Computed values

When tetragonal Cu2 Ga1 In1 S4 (space group I-4) is calculated with WC, the volume is 20 Å³/atom.